Computed values

LDA run on NaCl-type tin antimonide, +3% biaxial strain in (001), no Poisson relaxation finished: near-Fermi-level density of states (DOS, window half-width ≈ 0.2 eV) = 0.491 states/eV per atom, average Fermi velocity = 12.70 10⁵ m/s, strain-induced change in total energy = 23.45 meV/atom, mean in-plane stress (negative in compression) = 4.089 GPa
PBE+D3(BJ) run on monoclinic AlB7N6Sb2 (Pm) finished: D_calc = 3.420 g/cc, nearest-neighbor distance averaged over all atoms = 1.625 Å, length of lattice vector a = 4.241 Å, unit cell dimension b = 2.599 Å, c-axis length = 18.95 Å, angle β between the conventional lattice vectors a and c = 90.98 deg